First-principles data

PBEsol on HSE06 geometries predicts that the complex formed by carbon replacing oxygen and silicon replacing hafnium (C_O–Si_Hf) in orthorhombic HfO2 (Pca21) (charge -1, spin 1/2, on the O site with 4 Hf at a mean 2.18 Å, about C1 symmetry, nucleus: Hf with 6 O at 2.05 to 2.29 Å and 1 C at 2.42 Å, 2.42 Å from the atom with the most spin) (remark: this charge is never the stable one; the electron may be partly the host's own; the isotropic part lacks core polarization) has an isotropic hyperfine coupling constant of ¹⁷⁷Hf of -12.2 MHz and a ¹⁷⁷Hf anisotropic hyperfine parameter b (A∥ = a + 2b) of 0.86 MHz.